Simulation summary

Compound; Space group; System; expt.; Theory; Remark; Result
cuprous bromide-IV; P4/nmm, tetragonal; -; CuBr (sphalerite, F-43m): band gap = 2.96 eV (298 K); PBE0; -; theoretical band-gap energy 2.60 eV
ordered PbS₀.₅Te₀.₅; Pmm2, orthorhombic; (100) plane strained biaxially by -1.5%; -; PBEsol; doubtful: the gap is so narrow that the bands may be inverted; directionally averaged hole effective mass (harmonic mean) 0.082 mₑ
CrV₃O₈; Cmmm, orthorhombic; -; -; PBEsol; -; longest Cr–X distance (X = first-shell neighbor) 1.924 Å
Mn₂AsBr; P3m1, trigonal; -; -; rVV10; -; "density of states at the Fermi energy 0.407 states/eV per atom; average Fermi velocity 1.317 10⁵ m/s"